DFT results

| Formula | Symmetry | Method | Remark | Energy of mixing from SrSn2Te3 and SrSn2S3 in the Immm structure [meV/atom] |
|---|---|---|---|---|
| Sr₂Sn₄TeS₅ | C2, monoclinic | revTPSS | doubtful: it includes the strain energy of another functional's geometry | 28.81 |
| Sr₂Sn₄Te₅S | C2/m, monoclinic | AM05 | doubtful: the cell and its end members may not have kept one structure | 13.57 |